[PET-OMAD-S (machine-learned potential)] Zn7Ag5La [#5], (100) face, 13.7 Å film: specific surface energy = 1.11 J/m²